Simulation summary

With PBEsol, we obtain for AlGa2PAs2 (P3m1, #156) ((11-20) in-plane biaxial strain of +1.5%, no out-of-plane cell relaxation) a theoretical band-gap energy of 0.75 eV.

Calculations on InYN2 (P4/mmm, #123) with LDA (remark: doubtful) yield a N(E) within ~0.2 eV of EF of 0.024 states/eV per atom.

Calculations on ordered Hg0.8Zn0.2S (R3m, #160) (biaxial ε∥ = -2.4%, (10-10) plane) with Stillinger-Weber (force field) yield an energy relative to the unstrained structure of 10.18 meV atom⁻¹ and a mean in-plane normal stress in the tension-positive convention of -2.886 GPa.

With LDA, we obtain for Ir7Ge2Si2 (P3m1, #156) an average volume per atom of 14.7 A^3/atom.

Calculations on Sn3Na (Pm-3m, #221) with LDA (VWN) (remark: doubtful) yield a N(E) within ~0.2 eV of EF of 0.433 states/eV per atom and a mean Fermi velocity ⟨vF⟩ of 7.002 10⁵ m/s.

With PBE, we obtain for ordered InAs0.4Sb0.6 (R3m, #160) (at a pressure of 2 GPa) a lattice constant a of 4.505 Å, a c-axis lattice parameter of 55.05 Å, a mass per unit volume of 5.607 g/cm^3, a mean nearest-neighbour (NN) spacing of 2.728 Å, a min. Sb–1NN distance of 2.792 Å and a maximum first-shell Sb–neighbour separation r_max of 2.840 Å.

Calculations on NiMo (P4/mmm) with PET-OMat-S (machine-learned potential) (remark: without LO-TO splitting) yield a highest Γ-point phonon frequency of 232 cm-1.

With PBEsol, we obtain for KBiO2 (R-3m) a theoretical band-gap energy of 0.82 eV.